DFT results

Within GFN1-xTB (tight binding), InN (P63/mmc) is found to have a shear modulus (Hill average) of 26.35 GPa, a Young's modulus (Hill average) of 72.88 GPa, an energy relative to the wurtzite structure of 363.6 meV/atom and a Poisson's ratio (Hill average) of 0.383.

Within r²SCAN, ordered Sn1.5Ge0.5C (#119) (+2% uniaxial deformation along [110], cell otherwise fixed) (remark: doubtful) is found to have a density of states within about 0.2 eV of the Fermi level of 0.054 states/eV per atom.

Within SCAN, Zn4HfSnO8 (P2/m) is found to have a mean electron mass of 0.27 electron masses.

When unstrained Fe1 Ni1 Pt2 (ferronickelplatinum, P4/mmm) is measured, the density is 15.39 g/cm³ (calculated from X-ray cell). Within GGA-PBEsol, Fe1 Ni1 Pt2 (#47) (+2.4% uniaxial strain parallel to [001]) is found to have a lattice constant a of 2.676 Å, a lattice constant b of 3.585 Å, a lattice constant c of 5.514 Å, a density of 15.85 g/cm³, a mean distance to the nearest neighbour of 2.624 Å and a shortest distance from Fe to its first shell of neighbours of 2.633 Å.

Ge1 Pb2 S3 (#164) ((0001)-plane biaxial strain: +1.2%) was studied in GGA-PBEsol, where its strain normal to the (0001) plane equals -1.159 %.

Ba1 O9 Sn3 Sr2 (#123) was studied in MACE-MPA-0 (machine-learned potential), where its volume equals 14.1 Å³ per atom.

A 2D sheet of GeSe (germanium selenide) was studied in HSE06, where its theoretical band gap equals 1.25 eV.

Mo2Se3Te (P3m1) (-2.25% biaxial strain in the (0001) plane) was studied in PBE+D3(BJ), where its volume equals 20.0 Å³ per atom.